DFT results

Al4Ni3Co (space group Cmmm)
functional: DFT-PBEsol
DOS within ~0.4 eV of EF: 0.516 states/eV per atom
spin polarization ratio near the Fermi energy: -1.31 %
largest local magnetic moment (spin contribution): 0.360 μB